Computed values

Na6OTe2 in #225 by SevenNet-l3i5 (machine-learned potential) -> polycrystalline longitudinal sound velocity 3.583 km s⁻¹, v_t (polycrystal) 2.066 km s⁻¹, Θ_D (elastic) 232.3 K
In4Sb3P in Cm by PET-MAD-S 1.6 (machine-learned potential) -> polycrystalline longitudinal sound velocity 3.711 km s⁻¹, v_t (polycrystal) 1.971 km s⁻¹, Θ_D (elastic) 205.6 K
Li-Hf-Rh-Pb compound LiHfRhPb in #216 by PET-OMAD-S+D3(BJ) (machine-learned potential) -> polycrystalline longitudinal sound velocity 4.112 km s⁻¹, v_t (polycrystal) 2.107 km s⁻¹, Θ_D (elastic) 277.6 K
Mo-Fe compound MoFe5 in #12 by DFT (PBEsol) -> polycrystalline longitudinal sound velocity 6.287 km s⁻¹, v_t (polycrystal) 3.273 km s⁻¹, Θ_D (elastic) 481.1 K
Ba-Sr-Cu-Ag compound BaSrCuAg in #216 by PET-OMat-S (machine-learned potential) -> polycrystalline longitudinal sound velocity 2.765 km s⁻¹, v_t (polycrystal) 1.416 km s⁻¹, Θ_D (elastic) 150.0 K
Mg2La2CuAgP4 in #8 by DFT (PBEsol) -> polycrystalline longitudinal sound velocity 5.310 km s⁻¹, v_t (polycrystal) 3.014 km s⁻¹, Θ_D (elastic) 363.5 K
rubidium sodium aluminum hydride Rb2NaAlH6 in #225 by SevenNet-0 (machine-learned potential) -> polycrystalline longitudinal sound velocity 3.989 km s⁻¹, v_t (polycrystal) 2.270 km s⁻¹, Θ_D (elastic) 305.9 K
Hf-Nb-Cr-In compound Hf6Nb2CrIn3 in #65 by DFT (PBEsol) -> polycrystalline longitudinal sound velocity 4.099 km s⁻¹, v_t (polycrystal) 2.175 km s⁻¹, Θ_D (elastic) 267.9 K
AuAt in #216 by PET-MAD-S 1.6 (machine-learned potential) -> polycrystalline longitudinal sound velocity 2.198 km s⁻¹, v_t (polycrystal) 0.766 km s⁻¹, Θ_D (elastic) 77.80 K
strontium calcium zirconium nitride Sr2CaZr3N6 in #12 by HSE03 -> polycrystalline longitudinal sound velocity 7.639 km s⁻¹, v_t (polycrystal) 4.633 km s⁻¹, Θ_D (elastic) 631.5 K
MnCo2Pt in P4/mmm by DFT (PBEsol) -> polycrystalline longitudinal sound velocity 5.521 km s⁻¹, v_t (polycrystal) 3.275 km s⁻¹, Θ_D (elastic) 476.8 K
sodium tantalum bismuth oxide Na2TaBiO6 in #225 by MACE-MPA-0 (machine-learned potential) -> polycrystalline longitudinal sound velocity 6.215 km s⁻¹, v_t (polycrystal) 3.577 km s⁻¹, Θ_D (elastic) 493.3 K